Calculated properties

reaction IrCp(CO)2* → Ir(CO)2* + (Cp)* on Ir(211) precovered with 7.7 O per nm², 1.82 nm² surface supercell by optB88-vdW//rev-vdW-DF2 (remark: the same calculation in rev-vdW-DF2 missed its lab check on clean surfaces' barriers; an adsorbed state may be short-lived; the barrier may be too high, as the path starts above the reactants' lowest state; no saddle was found on the path) -> energy of the proposed path's top above the adsorbed reactant 0.36 eV
dimolybdenum carbide (Mo2C) [#60], ζ-Fe2N type, a < c < b, shear system (010)[001] with the other five stress components relaxed by r2SCAN (remark: past the first instability in r2SCAN) -> true shear stress (at 21% shear strain) 19.8 GPa, true shear stress (at 21.9% shear strain) 19.8 GPa
nickel monosilicide (NiSi) [#62], randomly placed Ag atoms on Ni sites, Ni-site fraction 24%, overall site fraction 12.0/100 by r²SCAN on PBEsol geometries -> rough share of the projected density of states at the Fermi level (on Ni) 68 %, rough share of the projected density of states at the Fermi level (on Si) 23 %, rough share of the projected density of states at the Fermi level (on Ag) 9 %
α-cristobalite SiO2(101) with 2.4 OSiMe3 and 2.4 OH per nm², surface C atom (bonded to 3 H, and to S of the adsorbate; 1.2 Å below the adsorbate-free surface's top heavy atom) beside reacted atomic S (turned into CH3S (with CH3 from the slab, on Si)), coverage 0.61 per nm² by HSE06 ΔSCF on r²SCAN+rVV10 geometries (remark: its lab check passed, but had no case like this; one of several forms of this termination; other products may be lower) -> core-level C 1s binding energy (from the vacuum level of the adsorbate-free surface, calibrated to one measured line) 289.92 eV
decomposition of surface-bound Al(CH2CHCH2)(C2H5)2 to surface-bound Al(C2H5)2 and CH2CHCH2 on aluminum-terminated NiAl(100) by r²SCAN+rVV10//rev-vdW-DF2 (remark: this method puts whole depositions too far uphill) -> reaction energy (each species adsorbed separately) -0.66 eV
monoclinic ZrO2 [P21/c], Ga on Zr's site, net spin 3 μB at charge +2 and 2 μB at charge +1 by HISS (remark: the same atoms are lower as another defect; such values missed their lab check) -> vertical emission energy if radiative (electron capture at charge +2) 3.98 eV
Cl on O's site in amorphous In-Ga oxide (In:Ga = 1:5), at an O site originally bonded to Ga at 1.85 Å, Ga at 1.90 Å, Ga at 1.91 Å by r2SCAN (remark: a learned potential made the glass; not checked against measurements; one site in one model; includes a lasting rearrangement of the glass) -> transition level below conduction band (+1/-1) -0.63 eV
amorphous phase of In-Ga-Zn-O with 1:2:1 cation stoichiometry, Ga atom (bonded to 4 O and 1 H; to 5 O without the defect; 1.98 Å from the defect) at an O vacancy with one H 2.4 Å away (charge -1; as H on metal; the missing O was bonded to 3 Ga; the metals nearest to the vacant site are Ga at 1.4 Å, Zn at 2.0 Å, Ga at 2.3 Å, Zn at 3.0 Å and Ga at 3.2 Å) by HSE06 on r²SCAN geometries (remark: such values missed their lab check; a learned potential made the glass; metals trap two of the electrons, and in HSE06 such forms are almost never as stable as charge +1) -> quadrupole coupling C_Q of ⁷¹Ga -21.4 MHz
Ga3AlP4 [P-43m], Ir on Ga's site, an ordered alloy by HSE06 -> distance from the Ir atom to its nearest neighbour, P (charge -1) 2.32 Å, displacement of the Ir atom from the lattice site (charge -1) 0.01 Å, distance from the Ir atom to its nearest neighbour, P (charge -2) 2.29 Å, displacement of the Ir atom from the lattice site (charge -2) 0.18 Å
bare cubic TaN(100), distorted, Si atom (bonded to H and 3 N, and to N of the surface) of intact adsorbed SiH(NMe2)3, coverage 0.65 per nm² by r²SCAN ΔSCF on r²SCAN+rVV10 geometries (remark: not checked against measurements; the thin slab distorts; the surface is metastable, as it has a lower form; the slab is probably too thin, so it may be 0.4 eV off) -> core-level Si 2p3/2 binding-energy shift (relative to Si bonded to H and 3 N in gaseous SiH(NMe2)3, after adding the adsorbate-free surface's work function) -0.93 eV, initial-state part of the Si 2p3/2 shift (relative to Si bonded to H and 3 N in gaseous SiH(NMe2)3, after adding the adsorbate-free surface's work function) 1.83 eV, final-state (screening) part of the Si 2p3/2 shift (relative to Si bonded to H and 3 N in gaseous SiH(NMe2)3, after adding the adsorbate-free surface's work function) -2.76 eV
H3PO4-facilitated water attack on cluster-modeled SiO2 (Si(OH)3-OSi(OH)F2) with Si-O bond rupture in an aqueous medium, microsolvated by 3 extra waters, 1 mol/L etchant, associative route by ωB97M-V/C-PCM//B3LYP-D4 (remark: this method missed its lab check) -> log10 of the Eyring rate per bond in s⁻¹ (25 °C, 1 mol/L of etchant) -1.1
aqueous F⁻-induced Si–Si bond cleavage in SiH3–SiH3, a cluster model for silicon, microsolvated by 4 extra waters, 1 mol/L etchant, associative route by ωB97M-V/C-PCM//B3LYP-D4 (remark: this method missed its lab check; no saddle was found, so a constrained structure stands in for it) -> Gibbs energy of the second transition state relative to the separated reactants (Si-Si breaks, 25 °C) 81.4 kJ/mol, Gibbs energy of the third transition state relative to the separated reactants (Si-O forms, 25 °C) 79.8 kJ/mol
gas-phase Ti(CH3)I3 + Al(CH3)3 ligand-exchange product complex before dissociation into Ti(CH3)2I2 and Al(CH3)2I, spin multiplicity 1 by r²SCAN-D4//ωB97X-D3(BJ) (remark: not checked against measurements) -> enthalpy at 298 K relative to the separated reactants -30.8 kJ/mol
A-lanthanum oxide, defect pair of an O vacancy and a Zr-for-La substitution (V_{O}–Zr_{La}), charge +2, spin 1/2, on the O site with 4 La at a mean 2.39 Å, about C3v symmetry, nucleus: La with 7 O at 2.35 to 2.79 Å, 3.72 Å from the atom with the most spin by HSE06 -> net spin on the atom (in its Voronoi cell) 0.030 electrons, net s spin on the atom (in its PAW sphere) 0.001 electrons, net p spin on the atom (in its PAW sphere) 0.001 electrons, net d spin on the atom (in its PAW sphere) 0.006 electrons, net f spin on the atom (in its PAW sphere) 0.004 electrons
4H-silicon carbide, defect pair of an O-for-C substitution and a N-for-C substitution (O_{C}–N_{C}), h and k C sites, moment 1 μB for q = 0 and 0 μB for q = -1, metastable structure for q = -1 by r2SCAN (remark: one charge is never the lowest (negative U); one charge would lose its carrier to a band; such values missed their lab check) -> relaxation energy (charge 0, from the geometry of charge -1) 0.90 eV, Huang Rhys factor (charge 0, from the geometry of charge -1) 25, effective phonon energy (charge 0, along the 0/-1 configuration coordinate) 34 meV, effective phonon energy (charge -1, along the 0/-1 configuration coordinate) 29 meV, emission width at 0 K (hole capture at charge -1) 0.45 eV
amorphous Ga-Zn-O with Ga:Zn = 2:1, O atom (bonded to 3 Ga; 3.33 Å from the defect) at interstitial H (charge +1; as a hydroxyl; nearest metals Ga at 2.4 Å, Zn at 2.5 Å, Ga at 2.6 Å, Ga at 3.0 Å and Ga at 3.1 Å) by r2SCAN (remark: not checked against measurements; a learned potential made the glass; without the cell's charged background, about 0.2 eV higher per unit of positive charge; with the core hole its sign may differ) -> initial-state O 1s binding-energy shift (relative to its element's mean in the defect-free film) 0.35 eV, initial-state O 1s binding-energy shift (relative to the same atom without the defect) 0.05 eV
amorphous In-Zn-O with In:Zn = 5:1, In atom (bonded to 6 O; to 5 O without the defect; 2.75 Å from the defect) at interstitial H (charge +1; as a hydroxyl; nearest metals Zn at 2.4 Å, In at 2.6 Å, Zn at 2.7 Å, In at 2.7 Å and In at 2.8 Å) by r2SCAN (remark: such values missed their lab check, which had only other elements; a learned potential made the glass) -> quadrupole coupling C_Q of ¹¹⁵In -238 MHz, field-gradient asymmetry η 0.63
tungsten (W) [#229], Ca diffusion via vacancies, substituting for W, as a complex with a vacant W site by r2SCAN (remark: not checked against measurements) -> migration barrier (in all three dimensions) 2.04 eV, top of the highest hop in which the guest moves (above the lowest guest-vacancy pair) 0.38 eV, solute-vacancy binding energy (positive if they attract) 0.60 eV
B_Si + H near the HfO2/Si(001) interface, at a depth of 8.6 Å in Si, measured from interface 1 between its upper (001) face and HfO2 by HSE06 (remark: one site in one model) -> net spin moment (charge state -1) 1 μB, largest Hirshfeld spin of one atom, on Si (charge state -1) 0.23 μB
P21/c Hf0.5Zr0.5O2 with 3.12% of the cations replaced by Ba and 6.25% by Ta, fully relaxed Zr15Hf14Ta2BaO64 supercell, one special quasi-random structure by PBEsol (remark: not checked against measurements) -> shortest edge of the pseudocubic cell 5.126 Å, middle edge of the pseudocubic cell 5.211 Å, longest edge of the pseudocubic cell 5.282 Å
Br/Ge(100) at a coverage of 12.5 nm⁻² (substrate initially bare with p(2×2) buckled dimers), recoil ejection of GeBr2 from the surface, one run with GeBr2 recoiling as a unit at an initial 3.29 eV along the outward normal, bound to the surface by 2 Ge–Ge bonds, its Ge starting 1.57 Å below the uppermost atom, 1.28 nm² supercell at 0 K by r²SCAN molecular dynamics -> magnetic moment within the GeBr2's atomic spheres (at 33.32 fs) 0.00 μB, magnetic moment within the GeBr2's atomic spheres (at 68.79 fs) 0.00 μB, magnetic moment within the GeBr2's atomic spheres (at 116.79 fs) 0.00 μB, magnetic moment within the GeBr2's atomic spheres (at 176.79 fs) 0.19 μB, magnetic moment within the GeBr2's atomic spheres (at 248.79 fs) 0.09 μB, magnetic moment within the GeBr2's atomic spheres (at 326.79 fs) 0.04 μB
the aqueous oxidation of the Si-H bond of SiH(GeH3)2-H (a cluster model of SiGe) by H2O2 with NH3, 3 further explicit waters, etchant at 1 mol/L, its parts already together, multistep oxidation by ωB97M-V/SMD//B3LYP-D4 (remark: this method missed its lab check) -> electronic energy of the reactant complex relative to the separated reactants -27.4 kJ/mol, electronic energy of the first transition state relative to the separated reactants (Si-O forms and H transfer) -0.1 kJ/mol, electronic energy of the intermediate relative to the separated reactants (adduct) -11.9 kJ/mol, electronic energy of the second transition state relative to the separated reactants (H-O forms, Si-H breaks and O-O breaks) 59.5 kJ/mol, electronic energy of the product complex relative to the separated reactants -448.2 kJ/mol
substitutional CH3 on the Te site in a freestanding 2H-MoTe2 monolayer by r²SCAN+rVV10 (remark: the same atoms are lower as another defect; such values missed their lab check) -> transition level above valence band (+1/0) 0.55 eV, transition level below conduction band (+1/0) 0.62 eV, transition level relative to the vacuum level (+1/0) -4.52 eV, transition level above valence band (0/-1) 1.13 eV, transition level below conduction band (0/-1) 0.04 eV, transition level relative to the vacuum level (0/-1) -3.94 eV
non-polar Pbcn phase of Hf0.5Zr0.5O2 with 12.5% of the cations replaced by Sc and 6.25% by Mo, fully relaxed Hf13Zr13Sc4Mo2O64 supercell, one special quasi-random structure by r²SCAN+rVV10 (remark: not checked against measurements) -> energy relative to the polar Pca21 phase 53.2 meV per formula unit
GaAs:Hf (F-43m, [Hf] = 1.4×10²¹ cm⁻³, 6.25% of the Ga sublattice), periodic neutral impurities, r2SCAN lattice of the undoped host, spin-orbit coupling neglected by HSE06 on r²SCAN geometries (remark: not checked against measurements) -> mean energy of the lowest minority-spin Hf d level in the conduction band (above the valence band edge) 2.21 eV, bottom of the lowest minority-spin Hf d level in the conduction band (above the valence band edge) 2.14 eV, top of the lowest minority-spin Hf d level in the conduction band (above the valence band edge) 2.28 eV, filling of the lowest minority-spin Hf d level in the conduction band 0.0 %, share on Hf of the lowest minority-spin Hf d level in the conduction band 40 %
wurtzite AlN alloyed with Fe at 4.17% of the cation sites, zero stress, single Al46Fe2N48 SQS, homogeneous polarization switching via the nonpolar h-BN-like phase by LDA (remark: not checked against measurements) -> switching barrier 189.0 meV per formula unit, energy of the reversed state relative to the start, with the dopants left in place 0.0 meV per formula unit
amorphous Ga-Zn-O with Ga:Zn = 5:1, O atom (bonded to 3 Ga; 2.19 Å from the defect) at an O vacancy with one H 2.9 Å away (charge -1; as H on metal; the missing O was bonded to 3 Ga; the metals nearest to the vacant site are Ga at 1.6 Å, Ga at 1.6 Å, Ga at 2.1 Å, Ga at 3.4 Å and Ga at 3.4 Å) by HSE06 on r²SCAN geometries (remark: such values missed their lab check; a learned potential made the glass; metals trap two of the electrons) -> quadrupole coupling C_Q of ¹⁷O 5.30 MHz
F-terminated Si(100)-(2×1) (one F per dimer atom), one impact of a neutral 50 eV Ar atom, angle of incidence 55° (normal = 0°), 1.84 Å from F 1.5 Å above the top and 1.23 Å from F 1.5 Å above the top, 0 K, depth below the topmost host atom, negative for positions above it by r²SCAN molecular dynamics (remark: one trajectory, not a mean) -> kinetic energy of the slab (at 0.8 fs) 0.00 eV, kinetic energy of the slab (at 5 fs) 0.00 eV, kinetic energy of the slab (at 9.2 fs) 0.00 eV, kinetic energy of the slab (at 13.4 fs) 0.01 eV, kinetic energy of the slab (at 17.6 fs) 0.10 eV, kinetic energy of the slab (at 21.9 fs) 0.53 eV
an O vacancy with added 2 H near the interface of SiO2 on Si0.75Ge0.25(110) strained to Si, 0.3 Å into the amorphous SiO2 from interface 1 by r2SCAN (remark: one site in one model; not checked against measurements) -> binding energy (positive if bound) relative to 2 separate atoms of interstitial H 5.2 Å into the amorphous SiO2 (Fermi level at the VBM of Si0.75Ge0.25) 2.94 eV, binding energy (positive if bound) relative to 2 separate atoms of interstitial H 5.2 Å into the amorphous SiO2 (Fermi level at mid-gap of Si0.75Ge0.25) 3.49 eV, binding energy (positive if bound) relative to 2 separate atoms of interstitial H 5.2 Å into the amorphous SiO2 (Fermi level at the CBM of Si0.75Ge0.25) 4.04 eV
interstitial oxygen near the SiO2-on-Si0.5Ge0.5(001) interface, Si0.5Ge0.5 strained to Si, 0.8 Å deep in Si0.5Ge0.5 from interface 2, bonded to 2 Si in the 0 charge state and to 2 Si in the -2 state by r2SCAN (remark: one site in one model; one charge is only metastable; the defect moves or rebonds away from this site; not converged with the cell's size; its depth differs with its charge; the same calculation in HSE06 missed its lab check) -> transition level above valence band of Si0.5Ge0.5 (0/-1) 2.64 eV, transition level above valence band of Si0.5Ge0.5 (0/-2) 1.57 eV
S diffusion along the coincidence-site-lattice interface between Cu(111) and β-Si3N4(0001), 9:1 supercell match, relative rotation 0°, with the strain (-0.3% and -0.3%) applied to Si3N4 by PBEsol (remark: the same calculation in r2SCAN missed its lab check; an idealized interface; may depend on the cell's width) -> activation energy including any defect formation (along [-101]) 1.51 eV, activation energy including any defect formation (along [1-21]) 1.51 eV, activation energy in the easiest direction minus the bulk's -0.10 eV
amorphous In-Zn oxide (In:Zn = 2:1), O atom (bonded to 2 In and 2 Zn at 1.96 to 2.33 Å), defect-free, quenched sample 4 by r2SCAN (remark: such values missed their lab check; a learned potential made the glass; the sign means little, as η is near 1) -> quadrupole coupling C_Q of ¹⁷O 1.66 MHz, field-gradient asymmetry η 0.90